A two-dimensional crystal of CPH$_6$F was studied in LDA, where its m$_e$* equals 0.82 m_0.

Within PW91, CuAuReCl6 in R3 (remark: doubtful: the gap is so narrow that the bands may be inverted) is found to have a m$_e$* of 1.17 m_0.

Within AM05, SrLuCuS$_3$ in Cmcm is found to have a m$_e$* of 0.57 m_0.

Within PBE, Hg$_2$ZnTe$_3$ in C2 ((001) biaxial strain, ε = +2%) is found to have a m$_e$* of 0.35 m_0.

ScGa$_2$AlO$_6$ in R3 was studied in r2SCAN+rVV10, where its m$_e$* equals 0.36 m_0.

Pb$_3$Zr$_2$S$_7$ in I4/mmm was studied in PBE, where its m$_e$* equals 0.29 m_0.

Within PBE, ordered Hg$_{0.5}$Zn$_{0.5}$S in P6$_3$mc (uniaxial [1$\bar{1}$00] strain of +2.25%) is found to have a m$_e$* of 0.06 m_0.

Within LDA, Ga$_5$AlP$_6$ in P3m1 (uniaxial [1$\bar{1}$00] strain of -1%) is found to have a m$_e$* of 0.31 m_0.

ordered Al$_{0.5}$Ga$_{0.5}$N in P3m1 was studied in PBEsol+SOC, where its m$_e$* equals 0.23 m_0.

β-Si$_3$N$_4$ in P6$_3$/m (uniaxial [1$\bar{1}$00] strain of +2.4%) was studied in PBE, where its m$_e$* equals 0.51 m_0. As measured, Si3N4 (amorphous) has an electron mass of 0.5 m_e (film, approximate value).

KScSn$_2$O$_6$ in Amm2 was studied in r2SCAN, where its m$_e$* equals 0.26 m_0.

Within PBE, SnSi$_6$C$_7$ in I$\bar{4}$m2 ((001) biaxial strain, ε = +2%) is found to have a m$_e$* of 0.39 m_0.